Computed values

r2SCAN+U gives monoclinic SrVF5 (space group C2/c, #15) a hydrostatic pressure coefficient of the energy gap of -3.8 meV/GPa, a calculated ∂Eg/∂(ln V) of 0.27 eV, a calculated logarithmic volume derivative of the minimum direct bandgap of 0.27 eV, a d ln M/d ln V of 0.08 and a bulk modulus of elasticity of 69.6 GPa.